Calculated properties

When ScZrPd6 (P4/mmm) is calculated with r2SCAN meta-GGA, the resistivity–mean free path product along the worst axis is 26.7 ×10⁻¹⁶ Ω m². When Li2CdFeCl6 (P1) is calculated with r2SCAN+U shifted to the HSE06 gap, the direct absorption onset at α = 1 μm⁻¹ is 4.66 eV, the computed absorption onset energy minus bandgap is 0.87 eV, the direct absorption onset at α = 10 μm⁻¹ is 5.18 eV, the α_direct at λ = 589 nm is 0.00 per μm and the photovoltaic efficiency limit of a 0.5 μm film from direct optical transitions is 0.0 %.